r2SCAN+rVV10 predicts that C6H8Cl2N2Ni (space group P2/c, no. 13) (at 3 GPa) has a V/N of 9.5 Å³/atom. SevenNet-0 (machine-learned potential) gives RuNi3Ti3Al (space group R3m, no. 160) a K_0 of 150 GPa.